Simulation summary

* AgSc$_5$Se$_8$ in F$\bar{4}$3m, #216: DFT-LDA mean atomic volume 24 A^3/atom